Calculated properties

IrPdSb in P21/m
functional: DFT-r2SCAN
N(E_F) with SOC: 0.23 per eV per atom

ordered Sc0.25Al0.75N in Cm
functional: DFT-r2SCAN
electron density-of-states effective mass: 0.34 mₑ
effective density of states for electrons at T = 300 K: 4.9e+18 per cm³
energy separation to the next conduction band: 0.61 eV
valence-band hole effective mass: 4.0 mₑ
m_dh*: 7.8 mₑ
effective density of states at the valence band edge at 300 K: 5.5e+20 per cm³

ZrSeSBr2 in P-1
functional: r2SCAN+rVV10
formation energy per atom: -1.34 eV per atom

Cs3Pb2Br9 in P-3m1
functional: DFT-HSE06
theoretical electronic band gap: 0.00 eV

C13H10FNO in P-1
functional: r2SCAN+rVV10
energy separation between the two highest valence bands: 0.01 eV

quaternary Heusler MnFeNiGa
functional: DFT-r2SCAN
mean atomic volume: 12.2 Å³ per atom

Sr2Ag2F7 in C2/m
functional: DFT-r2SCAN
theoretical density: 3.83 g/cc

Sr2YAgS4 in P2/m
functional: DFT-r2SCAN
average Ag Bader charge: 0.48 e
average Sr Bader charge: 1.51 e
average Y Bader charge: 2.05 e
average S Bader charge: -1.39 e